DFT results

According to r2SCAN+U+rVV10, trigonal LiTlMoBr₆ (P-3, no. 147) has an electron mass (in the ab plane) of 6.2 m_e and an electron mass (along c) of 2.7 m_e.